| compound | space group | method | result |
|---|---|---|---|
| Lu2S3 | R-3c | r2SCAN+rVV10 | calculated direct band gap 3.11 eV |
| Na3HTe | Pnma | DFT-HSE06 | calculated direct band gap 3.26 eV |
| Cs₄GeSe₄ | P-43n, cubic | DFT-HSE06 | calculated direct band gap 3.05 eV |
| (H₃O)₂TeCl₆ | R-3, rhombohedral | DFT-r2SCAN | calculated direct band gap 3.33 eV |
| magnesium cyanamide (MgCN₂) | R-3m, rhombohedral | DFT-HSE06 | calculated direct band gap 5.87 eV; mass density 2.45 g cm⁻³; signed distance to the hull of all other phases (positive above) -267 meV atom⁻¹ |
| Mg₂HfTiN₄ | R-3m, rhombohedral | DFT-PBEsol | calculated direct band gap 1.42 eV |
| NiSiSe | Pca2₁, orthorhombic | DFT-HSE06 | calculated direct band gap 0.84 eV |
| La₂B₈O₁₅ | P2/c, monoclinic | DFT-HSE06 | calculated direct band gap 7.12 eV |
| AlTaN₂ | P6₃/mmc, hexagonal | DFT-HSE06 | calculated direct band gap 2.20 eV |
| AgAuGa₂Te₄ | I-4, tetragonal | DFT-HSE06 | calculated direct band gap 0.75 eV |
| yttrium tungstate (Y₂W₃O₁₂) | Pbcn, orthorhombic | r2SCAN0 | calculated direct band gap 6.99 eV; mass density 5.34 g cm⁻³; signed distance to the hull of all other phases (positive above) 41 meV atom⁻¹ |
| Sb₃AsO₆ | P2₁, monoclinic | r2SCAN+rVV10 | calculated direct band gap 2.59 eV |